Computed values

a constant relaxation time in r²SCAN with spin-orbit coupling predicts that Hf$_5$Ir$_2$Cu$_3$AlSn$_4$ in P1 (temperature: 300, doping: 20) has a CRTA Seebeck coefficient α at an n-type carrier density of 10²⁰ cm⁻³ and 300 K of -140 uV/K and a Seebeck coefficient at 300 K and a hole concentration of 10²⁰ cm⁻³ in the constant relaxation time approximation of 216 uV/K.